Experimentally, unstrained ZnGeN2 (Pna21) has a band gap of 3.2 eV. According to PBEsol0, ZnGeN2 (R3m, #160) (biaxially strained by +0.8% in the (0001) plane) has a calculated band gap of 1.1 eV. At the DFT (r2SCAN) level, Ru2CoNiSi8 (Cm) (-2% uniaxial strain along [001]) shows a density of states within about 0.4 eV of the Fermi level of 0.267 states/eV per atom, an energy relative to the unstrained cell of 3.344 meV/atom and a uniaxial stress, positive in tension of -3.913 GPa. According to rev-vdW-DF2, W2MoReS8 (P-6m2) has a volume of 18 Å³ per atom. According to PBE+D3(BJ), ZrSn4S8Se2 (P3m1, #156) (biaxially strained by +1.5% in the (0001) plane) has an energy relative to the unstrained cell of 4.380 meV/atom and a mean in-plane stress, positive in tension of 2.033 GPa.